Calculated properties

Within r2SCAN+rVV10, antipolar orthorhombic (Pbca) ZrO2 with Mg on 3.12% of the cation sites and compensating vacancies on 1.56% of the O sites (clamped to the polar phase's (001) plane at -1% biaxial strain, in its own lowest orientation, one quasi-random Zr31MgO63 cell) is found to have an effective coordination number (ECN) of Mg of 5.8, an average bond length of Mg of 2.122 Å, an effective coordination number (ECN) of Zr of 6.7, an average bond length of Zr of 2.140 Å, an effective coordination number (ECN) of O of 3.4 and an average bond length of O of 2.138 Å.
Within r2SCAN+rVV10, polar orthorhombic Hf0.5Zr0.5O2 (space group 29) with cation-site Mg at 3.12% and compensating O vacancies on 1.56% of the O sublattice ((001) epitaxial film, 0% biaxial strain, alloy modeled by one Zr16Hf15MgO63 SQS) is found to have an effective coordination number (ECN) of Mg of 5.5, an average bond length of Mg of 2.106 Å, an effective coordination number (ECN) of Hf of 6.7, an average bond length of Hf of 2.128 Å, an effective coordination number (ECN) of Zr of 6.7 and an average bond length of Zr of 2.143 Å.